Within r²SCAN+SOC, the point defect Pb(Al) in Cu7Al (space group #225) (substitution level 1/4) is found to have a density of states within about 0.4 eV of the Fermi level of 0.277 states/eV per atom.

The point defect Mg(Cu) in orthorhombic copper germanate (x_Mg = 25%) was studied in r²SCAN+D3(BJ) (remark: not the ground state), where its net spin moment of the cell equals 3 μB and its largest spin moment on one atom equals 0.717 μB.

Within HSE06, the neutral point defect Se(Te) in Pb2SnSe2Te (space group #156) (24-atom host supercell) is found to have a mean outward shift of the defect site's first shell of neighbours of -0.078 Å and a largest shift of a host atom of 0.143 Å.

The neutral point defect V(Pt) (9-fold site) in ThPtAl (space group #157) (54-atom simulation cell, with respect to the elemental phases) was studied in r²SCAN+SOC (remark: doubtful: it includes the strain energy of another functional's geometry), where its formation energy equals 3.57 eV.

The (100) surface of FePdNi3 (space group P-1) (8.2 Å film) was studied in r2SCAN, where its density of states within about 0.2 eV of the Fermi level equals 0.682 states/eV per atom, its spin polarisation near the Fermi level equals -59.14 % and its largest spin moment on one atom equals 3.319 μB.

Within r2SCAN, the point defect Si(C) (site 2 of 3) in Ti4VAl2C3 (space group #160) (substitution level 1/12) is found to have a lattice constant a of 3.068 Å, a lattice constant c of 48.12 Å, a mean distance from the doped site to its 6 nearest neighbours of 2.304 Å and a change in volume per atom of 2.770 %.

Within rev-vdW-DF2, Bi substituting for Sb in HgSb2 (space group P-3m1) (16.7% Bi) is found to have a density of states within about 0.4 eV of the Fermi level of 0.358 states/eV per atom.

NbNi2Te2Se (space group #11) was studied in HSE06+D3(BJ) (remark: doubtful: it includes the strain energy of another functional's geometry), where its formation energy equals -0.49 eV per atom.

KLiS(11-20) surface (space group #194) (8.3 Å thick film) was studied in BEEF-vdW, where its electron affinity equals 2.29 eV.

Within LDA, Ni3ZnAl2 (space group P4/mmm) is found to have a density of states within about 0.2 eV of the Fermi level of 0.462 states/eV per atom.

Within PBEsol, silver gallium oxide (space group #122) is found to have a density of states within about 0.4 eV of the Fermi level of 0.379 states/eV per atom.

Within r2SCAN, the (110) surface of CsCl-type NpAs (space group Pm-3m) (12.1 Å film) is found to have a net magnetic moment of 1.98 μB per atom.

Within AM05, a neutral Ti vacancy (3-fold site) in Ti8CN4 (space group R-3m) (26-atom cell, from the pure elements) (remark: doubtful: it includes the strain energy of another functional's geometry) is found to have a formation energy of 3.20 eV.

A neutral Cu interstitial in CaMgF4 (space group C2/c) (24-atom cell) was studied in SCAN+rVV10, where its net spin moment of the cell equals 1 μB and its largest spin moment on one atom equals 0.295 μB.

The neutral point defect Hf(Rh) in Hf2RhNiCu2Al2 (space group #115) (32-atom host supercell) was studied in HSE06, where its density of states within about 0.4 eV of the Fermi level equals 0.429 states/eV per atom.

InGa2AlS6(001) surface (space group #15) (9.3 Å thick film) was studied in r²SCAN+SOC, where its calculated band gap equals 1.96 eV.

Within mBEEF, a neutral H interstitial in Nb2CN (space group P3m1) (32-atom cell, from the pure elements) (remark: doubtful: it includes the strain energy of another functional's geometry) is found to have a formation energy of 1.52 eV.

PdPtSb2 (space group #164) was studied in r2SCAN, where its lattice constant a equals 4.131 Å, its lattice constant c equals 5.631 Å, its density equals 10.87 g/cm³, its mean distance to the nearest neighbour equals 2.756 Å and its shortest distance between two atoms equals 2.742 Å.

Within MACE-MPA-0 (machine-learned potential), the point defect Ga(B) (9-fold site) in HfNb2B4 (space group #71) (substitution level 1/20) is found to have a substitution energy of 2.67 eV.

Within PET-OMAD-S (machine-learned potential), WPd8 (space group #139) is found to have an elastic constant C44 of 98.15 GPa, a highest zone-centre vibration of the computed cell of 220.9 cm⁻¹, a Poisson's ratio (Hill average) of 0.341, a longitudinal speed of sound in a polycrystal of 4.834 km/s, a transverse speed of sound in a polycrystal of 2.377 km/s and an elastic Debye temperature of 325.7 K.

Within r2SCAN, the point defect Lu(Pt) in PtCoO2 (space group #166) (substitution level 1/7) is found to have a substitution energy of -4.18 eV.

CoPd2(110) surface (space group #71) (10.9 Å thick film) was studied in rMS-RPBEl, where its density of states within about 0.2 eV of the Fermi level equals 0.711 states/eV per atom, its spin polarisation near the Fermi level equals -52.56 % and its largest spin moment on one atom equals 2.256 μB.

The neutral point defect V(Ti) (site 1 of 2) in Ti4InGeC2 (space group #187) (32-atom host supercell) was studied in PBEsol (remark: doubtful: the average over energy may be far from the value at the Fermi level itself, and can even change the other way), where its density of states within about 0.4 eV of the Fermi level equals 0.408 states/eV per atom.

Within PBEsol, the point defect Zn(Ag) in SrAgVO4 (space group #11) (substitution level 1/4) is found to have a substitution energy of -0.54 eV.